Ni3CuAl4 [Im-3m], neutral Al-on-Cu antisite, 32-atom cell by DFT (LDA) -> DOS near E_F (about ±0.4 eV) 0.306 states/eV per atom
Cu₃BiO₄ [#223] by PBEsol+DMFT -> largest long-lived d-shell local moment in the paramagnetic state 0.181 μB, max. instantaneous d moment 0.657 μB
MgCdS2 [P-4m2] by rVV10 -> Θ_D (elastic) 261.6 K
Ti₂Pt₂In (100) surface [#127], 11.0 Å slab by vdW-DF-C09 (remark: doubtful: it includes the strain energy of another functional's geometry) -> γ_surf 2.38 J/m²
ScInSnF₆ [#143], 2D slab, 2L by vdW-DF-C09 (remark: doubtful) -> ionization potential (IP) 7.60 eV
calcium metagermanate wollastonite, Bi at the Ca position (site 3 of 3), substitution level 1/6 by DFT-r2SCAN -> lattice constant a 7.286 Å, lattice constant b 7.633 Å, lattice constant c 8.102 Å, average of the 6 shortest interatomic distances from the doping site 2.525 Å, relative change in volume per atom 0.906 %
YRu₂GeSi, (100)-cut slab, film thickness ~8 Å by DFT-r2SCAN -> WF 4.43 eV
Co₄Pd₂Ni (112̄0) surface [#160], 6.4 Å slab by DFT-r2SCAN -> WF 4.46 eV
Mg₅Zn₃O₈ [#10], neutral Mg monovacancy (site 2 of 3), periodic cell with 32 atoms by r2SCAN+D4 -> total magnetization of the cell 2 μB, largest on-site spin moment 0.243 μB
Pt₂AuCu₅ [#139] by PET-OMAD-S (machine-learned potential) -> formation energy -0.10 eV per atom
HfZrCoSi2 [I-4m2], (100) surface, 7.6 Å film by DFT-HSE06 -> calculated energy band gap 0.00 eV
Ba4SSe3 [R-3m], neutral Se vacancy (site 2 of 2), 32-atom cell, from the pure elements by PET-OMat-S (machine-learned potential) -> defect formation enthalpy ΔH_f 4.26 eV
NbSnS₂Se₂ [#164], Al at the Sn position, substitution level 1/4 by r2SCAN+SOC -> DOS near E_F (about ±0.4 eV) 0.321 states/eV per atom
MgAg₈In₂ (100) surface [#12], 14.3 Å slab by DFT-r2SCAN -> calculated energy band gap 0.00 eV
In₅Ga₃P₃As₅ [#25], neutral In monovacancy (next to 3 As and 1 P), periodic cell with 32 atoms by r2SCAN+rVV10 -> calculated largest spacing between adjacent energy levels near the Fermi level 0.525 eV, calculated energy gap between occupied and unoccupied states 0.000 eV
ZrTiMoIr [#216], neutral interstitial H atom, relative to the pure elements, supercell of 32 atoms by DFT-PBEsol -> defect formation enthalpy ΔH_f -0.18 eV